When Be/Ti co-doped rocksalt AlN with 25% Be and 25% Ti on the cation sites (no applied stress, one SQS realization with cell contents Al24Be12Ti12N48) is calculated with DFT (PBEsol) (remark: the same calculation in HSE06 missed its lab check), the theoretical bandgap (counting any defect levels) is 0.86 eV.

We ran HSE06 on r2SCAN+rVV10 geometries on layered hexagonal (held flat) AlN with Mg on 8.33% of the cation sites and Ti on 8.33% of the cation sites (clamped to the wurtzite phase's (0001) plane at +3% biaxial strain, one quasi-random Al40Mg4Ti4N48 cell) (remark: this method missed its lab check) and found that its theoretical bandgap (counting any defect levels) is 2.29 eV.